According to PET-MAD-S 1.6 (machine-learned potential), AgAl3 (Pm-3m) (on the lattice of CuAl3) has a speed of sound (longitudinal, polycrystalline) of 6.576 km s⁻¹, a shear sound speed (polycrystalline) of 3.270 km s⁻¹ and an elastic-constant Debye temperature T$_D$ of 448.0 K.

According to AM05, HfZrN$_2$ (P3m1, No. 156) has an E − E(P$\bar{6}$m2 order, 17% unlike pairs) of -0.800 meV/atom.

In the lab, Hf2Si (tetragonal, I4/mcm) shows a density of 11.7 g/cm³ (calculated from lattice constants). According to GGA-PBE, Hf$_2$Si (R$\bar{3}$m, No. 166) has a density of 10.16 g/cc, a mean nearest-neighbour distance of 2.604 Å, a unit-cell parameter a of 3.749 Å, a c lattice constant of 15.50 Å and a Hf-site bond length averaged over the 3 nearest neighbours of 2.604 Å.

At the r²SCAN level, Cd$_2$GeSiO$_6$ (R3, No. 146) (uniaxial strain ∥ [0001]: +1.6%) shows an average lateral strain of -0.316 %.

As measured, unstrained CdTe (F-43m) has a band gap of 1.45 eV (298 K). According to PBE0, CdTe (keeping the HgTe lattice) has a calculated minimum direct energy gap of 2.271 eV.

According to PET-OMat-S (machine-learned potential), Ti$_2$SnO$_6$ (C2, No. 5) ((001) biaxial strain, ε = +1%) has an atomic volume of 20.4 Å^3/atom.

According to GGA-PBEsol, NaMgF$_3$ (Pnma, No. 62) (+2.25% biaxial strain in (001), no Poisson relaxation) has a static ε$_r$ of 8.8.

At the MACE-MPA-0 (machine-learned potential) level, TaNb$_2$C$_3$ (Immm, No. 71) (remark: without LO-TO splitting) shows a highest-frequency Γ mode without LO–TO splitting of 627 cm⁻¹.